Calculated properties

Formula & Case & Functional & Remark & Result \\
\hline
amorphous Si$_3$N$_4$ surface with 4.3 NH$_2$ nm⁻² and 4.3 NH nm⁻² & reaction C4H7O2* + H2O → nPrCOOH + OH* at a full inhibitor layer of butanoic acid (bound by nPrCOOH + NH2* → C4H7O2* + NH3; 4.3 per nm²), A = 1.16 nm², P = 10 Pa & transition-state theory on ωB97M-V//r²SCAN+rVV10 & r2SCAN+rVV10 missed its lab check on layers' densities and losses; its edge-sharing tetrahedra may be unusually reactive; one patch of a glass that a learned potential made; the slab has a lower form; with estimated vibrations & Arrhenius activation energy for desorption of the gaseous product at 250 °C 0.53 eV; base-10 logarithm of the product desorption rate constant in s⁻¹ at 250 °C 12.4 \\
a-SiO$_2$ (4.1 OH/nm²) & reaction O-H* + Cu(dmap)2 → O-Cu(dmap)* + Hdmap (Cu(dmap)2 = bis(1-dimethylamino-2-propoxo)copper), A = 1.45 nm², P = 10 Pa & transition-state theory on optB88-vdW//r²SCAN+rVV10 & not checked against measurements; one patch of a glass that a learned potential made; the slab has a lower form & Arrhenius activation energy for desorption of the gaseous product at 250 °C 0.96 eV; base-10 logarithm of the product desorption rate constant in s⁻¹ at 250 °C 9.8 \\
amorphous Ta$_2$O$_5$ with 4.7 OH nm⁻² after the reaction O-H* + MoOCl$_4$ → O-MoOCl$_3$* + HCl & reaction MoOCl3* + H2 → MoHOCl2* + HCl, A = 1.27 nm², P = 10 Pa & transition-state theory on ωB97M-V//r²SCAN+rVV10 & not checked against measurements; one patch of a glass that a learned potential made; the precursor's own reaction is doubtful; the slab has a lower form & Arrhenius activation energy for desorption of the gaseous product at 250 °C 0.24 eV; base-10 logarithm of the product desorption rate constant in s⁻¹ at 250 °C 12.5 \\
a-WO$_3$ with 4.1 OH/nm² (W native oxide model) & reaction O-H* + HfCl4 → O-HfCl3* + HCl at a full inhibitor layer of trimethoxy(propyl)silane (bound by Si(nPr)(OMe)3 + H* → SiC5H13O2* + CH4O; 2.0 per nm²), less one molecule per cell,, A = 1.46 nm², P = 10 Pa & transition-state theory on rev-vdW-DF2//r²SCAN+rVV10 & not checked against measurements; one patch of a glass that a learned potential made; other bonds change too; with estimated vibrations & Arrhenius activation energy for desorption of the gaseous product at 250 °C 0.32 eV; base-10 logarithm of the product desorption rate constant in s⁻¹ at 250 °C 12.8 \\
clean (0001) facet of Ru & reaction C6H18NSi2* + H2 → SiMe3(NHSiMe3) + H* at a full inhibitor layer of hexamethyldisilazane (bound by SiMe3(NHSiMe3) → Si2C6H18N* + ½ H2; 1.9 per nm²), A = 1.57 nm², P = 10 Pa & transition-state theory on rev-vdW-DF2//r²SCAN+rVV10 & r2SCAN+rVV10 missed its lab check on layers' densities and losses & Arrhenius activation energy for desorption of the gaseous product at 250 °C 0.84 eV; base-10 logarithm of the product desorption rate constant in s⁻¹ at 250 °C 9.4 \\
clean (110) facet of Mo & reaction C2H5* + H2 → C2H6 + H* at a full inhibitor layer of iodoethane (bound by EtI → C2H5* + I*; 2.6 per nm²), A = 1.54 nm², P = 10 Pa & transition-state theory on optB88-vdW//r²SCAN+rVV10 & r2SCAN+rVV10 missed its lab check on layers' densities and losses & Arrhenius activation energy for desorption of the gaseous product at 250 °C 0.26 eV; base-10 logarithm of the product desorption rate constant in s⁻¹ at 250 °C 11.0 \\
a-Al$_2$O$_3$ (7.2 OH/nm²) & reaction C10H23OSi* + H2 → C10H24OSi + H* at a full inhibitor layer of (dimethylamino)dimethyl(octyl)silane (bound by SiMe2(nOct)(NMe2) + H* → SiC10H23* + C2H7N; 2.7 per nm²), A = 1.11 nm², P = 10 Pa & transition-state theory on r²SCAN+rVV10 & this method missed its lab check on layers' densities and losses; one patch of a glass that a learned potential made; the slab has a lower form & Arrhenius activation energy for desorption of the gaseous product at 250 °C 0.92 eV; log10(ν$_{des}$ / s⁻¹) of the gaseous product at 250 °C 20.9; base-10 logarithm of the product desorption rate constant in s⁻¹ at 250 °C 12.0 \\
Cu2O(100) with 5.6 bridging OH per nm² (a model of copper's native oxide), carrying the product of O-H* + Ru(EtCp)(dmpd) → O-Ru(EtCp)* + Hdmpd & reaction Ru(EtCp)* + H2 → RuH* + EtCpH, A = 1.43 nm², P = 10 Pa & transition-state theory on r²SCAN+rVV10 & not checked against measurements; the precursor's own reaction is doubtful & Arrhenius activation energy for desorption of the gaseous product at 250 °C 2.42 eV; log10(ν$_{des}$ / s⁻¹) of the gaseous product at 250 °C 19.8; base-10 logarithm of the product desorption rate constant in s⁻¹ at 250 °C -3.5 \\
clean (111) facet of Pt & reaction C5H7O2* + H2 → Hacac + H* at a full inhibitor layer of acetylacetone (enol) (bound by Hacac → C5H7O2* + ½ H2; 2.4 per nm²), A = 1.67 nm², P = 10 Pa & transition-state theory on r²SCAN+rVV10 & this method missed its lab check on layers' densities and losses & Arrhenius activation energy for desorption of the gaseous product at 250 °C 1.08 eV; log10(ν$_{des}$ / s⁻¹) of the gaseous product at 250 °C 18.2; base-10 logarithm of the product desorption rate constant in s⁻¹ at 250 °C 7.8 \\
a-HfO$_2$ (6.7 OH/nm²) & reaction [C7H8N]* + HfCl4 → Cl* + [C7H8N]HfCl3 at a full inhibitor layer of p-toluidine (bound by toluidine + OH* → C7H8N* + H2O; 4.2 per nm²), A = 1.19 nm², P = 10 Pa & transition-state theory on r²SCAN+rVV10 & not checked against measurements; one patch of a glass that a learned potential made; with estimated vibrations & Arrhenius activation energy for desorption of the gaseous product at 250 °C 0.75 eV; log10(ν$_{des}$ / s⁻¹) of the gaseous product at 250 °C 20.1; base-10 logarithm of the product desorption rate constant in s⁻¹ at 250 °C 12.8 \\
clean (111) facet of Cu & reaction [C4H3S]* + Ru(tmm)(CO)3 → [C4H3S]Ru(tmm)(CO)2* + CO (Ru(tmm)(CO)3 = tricarbonyl(trimethylenemethane)ruthenium) at a full inhibitor layer of thiophene (bound by thiophene → C4H3S* + ½ H2; 4.7 per nm²), less one molecule per cell,, A = 1.48 nm², P = 10 Pa & transition-state theory on r²SCAN+rVV10 & not checked against measurements; the separated products may be too high; with estimated vibrations & Arrhenius activation energy for desorption of the gaseous product at 250 °C 0.31 eV; log10(ν$_{des}$ / s⁻¹) of the gaseous product at 250 °C 14.5; base-10 logarithm of the product desorption rate constant in s⁻¹ at 250 °C 11.5 \\
hydroxylated m-ZrO$_2$($\bar{1}$11), bridging OH coverage 4.5 nm⁻² & reaction Ru(C6H6)(chd) → Ru(C6H6)* + chd (Ru(C6H6)(chd) = (benzene)(1,3-cyclohexadiene)ruthenium), A = 1.33 nm², P = 10 Pa & transition-state theory on r²SCAN+rVV10 & not checked against measurements & Arrhenius activation energy for desorption of the gaseous product at 250 °C 0.55 eV; log10(ν$_{des}$ / s⁻¹) of the gaseous product at 250 °C 16.6; base-10 logarithm of the product desorption rate constant in s⁻¹ at 250 °C 11.2 \\
clean (110) facet of W & reaction C8H20NSi* + H2O → SiMe2(nBu)(NMe2) + OH* at a full inhibitor layer of butyl(dimethylamino)dimethylsilane (bound by SiMe2(nBu)(NMe2) → SiC8H20N* + ½ H2; 2.0 per nm²), A = 1.48 nm², P = 10 Pa & transition-state theory on optB88-vdW//r²SCAN+rVV10 & r2SCAN+rVV10 missed its lab check on layers' densities and losses & Arrhenius activation energy for desorption of the gaseous product at 250 °C 1.23 eV; base-10 logarithm of the product desorption rate constant in s⁻¹ at 250 °C 7.0 \\
wz-CoO(0001) with 5.7 bridging OH nm⁻², as a model of the native oxide on cobalt & reaction O-H* + SiMe2(NMe2)2 → O-SiMe2(NMe2)* + HNMe2 (SiMe2(NMe2)2 = bis(dimethylamino)dimethylsilane), A = 1.40 nm², P = 10 Pa & transition-state theory on optB88-vdW//r²SCAN+rVV10 & not checked against measurements; this method nearly closes the oxide's gap; with estimated vibrations & Arrhenius activation energy for desorption of the gaseous product at 250 °C 0.40 eV; base-10 logarithm of the product desorption rate constant in s⁻¹ at 250 °C 12.5 \\
Si(100)-2×1:H, with a single H on every dimer atom & reaction Si-H* + Hf(OiPr)4 → Si-OiPr* + HfH(OiPr)3 (Hf(OiPr)4 = tetraisopropoxohafnium), A = 2.36 nm², P = 10 Pa & transition-state theory on ωB97M-V//r²SCAN+rVV10 & not checked against measurements & Arrhenius activation energy for desorption of the gaseous product at 250 °C 1.17 eV; base-10 logarithm of the product desorption rate constant in s⁻¹ at 250 °C 8.4 \\
disordered RuO$_2$ on Ru(0001) with an OH density of 3.8 nm⁻² (ruthenium native-oxide model) & reaction O-H* + MoO2Br2 → O-MoO2Br* + HBr, A = 1.57 nm², P = 10 Pa & transition-state theory on optB88-vdW//r²SCAN+rVV10 & not checked against measurements; its electronic state is in doubt; one patch of a glass that a learned potential made; the product isn't quite the equation's & Arrhenius activation energy for desorption of the gaseous product at 250 °C 0.56 eV; base-10 logarithm of the product desorption rate constant in s⁻¹ at 250 °C 9.4 \\